Simulation summary

Task: estimate the r2SCAN result for AgCu3 (C2/m).
Answer: reflectance (450 nm) 56 %, reflectance (550 nm) 67 %, reflectance (633 nm) 75 % and reflectance (650 nm) 79 %

Q: What does r2SCAN give for GePd5 (C2/m)?
A: The reflectance (450 nm) is 56 %, the reflectance (550 nm) is 63 %, the reflectance (633 nm) is 65 % and the reflectance (650 nm) is 66 %.

Task: estimate the r2SCAN result for Ga3Mg4Zn (P4/mmm).
Answer: reflectance (450 nm) 66 %, reflectance (550 nm) 83 %, reflectance (633 nm) 93 % and reflectance (650 nm) 94 %

Task: estimate the r2SCAN result for Mg6SnZn5 (Immm).
Answer: reflectance (450 nm) 81 %, reflectance (550 nm) 77 %, reflectance (633 nm) 74 % and reflectance (650 nm) 72 %

Task: estimate the r2SCAN result for ZrTaNb3 (Cmcm).
Answer: reflectance (450 nm) 51 %, reflectance (550 nm) 46 %, reflectance (633 nm) 57 % and reflectance (650 nm) 61 %

Q: What does r2SCAN give for Mg3Pd2Ga3 (Cmcm)?
A: The reflectance (450 nm) is 58 %, the reflectance (550 nm) is 70 %, the reflectance (633 nm) is 75 % and the reflectance (650 nm) is 77 %.

Task: estimate the r2SCAN result for Al4GePd (I41/amd).
Answer: reflectance (450 nm) 65 %, reflectance (550 nm) 60 %, reflectance (633 nm) 58 % and reflectance (650 nm) 57 %

Task: estimate the r2SCAN result for Ca2CuPt3Si4 (P-4m2).
Answer: reflectance (450 nm) 47 %, reflectance (550 nm) 60 %, reflectance (633 nm) 67 % and reflectance (650 nm) 68 %

Task: estimate the r2SCAN result for MoNiTi2 (Fm-3m).
Answer: reflectance (450 nm) 62 %, reflectance (550 nm) 52 %, reflectance (633 nm) 58 % and reflectance (650 nm) 59 %

Task: estimate the r2SCAN result for CuPd2Pt2 (Immm).
Answer: reflectance (450 nm) 65 %, reflectance (550 nm) 70 %, reflectance (633 nm) 74 % and reflectance (650 nm) 74 %

Q: What does r2SCAN give for BiNi12Sn3 (P4/mmm)?
A: The reflectance (450 nm) is 47 %, the reflectance (550 nm) is 63 %, the reflectance (633 nm) is 69 % and the reflectance (650 nm) is 70 %.

Q: What does r2SCAN give for Mn6Ni16P7 (Fm-3m)?
A: The reflectance (450 nm) is 51 %, the reflectance (550 nm) is 52 %, the reflectance (633 nm) is 54 % and the reflectance (650 nm) is 54 %.

Q: What does r2SCAN give for LaPd5ScSi2 (P4/mmm)?
A: The reflectance (450 nm) is 44 %, the reflectance (550 nm) is 61 %, the reflectance (633 nm) is 60 % and the reflectance (650 nm) is 59 %.

Task: estimate the r2SCAN result for Ag5AuCa6 (Cmmm).
Answer: reflectance (450 nm) 51 %, reflectance (550 nm) 65 %, reflectance (633 nm) 65 % and reflectance (650 nm) 63 %

Task: estimate the r2SCAN result for P4Pd (P21/c).
Answer: reflectance (450 nm) 41 %, reflectance (550 nm) 36 %, reflectance (633 nm) 34 % and reflectance (650 nm) 34 %

Task: estimate the r2SCAN result for B2CNdRh2 (I4/mmm).
Answer: reflectance (450 nm) 52 %, reflectance (550 nm) 49 %, reflectance (633 nm) 48 % and reflectance (650 nm) 48 %